Simulation summary

SnPtTeSSe2, sheet
functional: HSE06@PBE
calculated electronic band gap: 1.57 eV